DFT results

Crystal  System  Theory  Remark  Energy of the segregated solute minus that of the solute on a substitutional site in bulk Cu [eV]
Mo at the Σ11 (113)[1-10] symmetric tilt grain boundary in fcc Cu  substituting on the most open Cu site, one solute atom per 0.85 nm²  DFT-r2SCAN  this method missed its lab check  -0.19